a-C:H (36 at.% H, C96H54), one Ne atom, at one cell's bottleneck, centred 1.89 Å from the nearest atom of the undisturbed glass, closest contact Ne to H 1.99 Å, at the transition state by r2SCAN+rVV10 (remark: the glass is a bond-switching model) => harmonic wavenumber of the guest with the glass held still (highest mode) 270 cm-1, harmonic wavenumber of the guest with the glass held still (2nd highest mode) 190 cm-1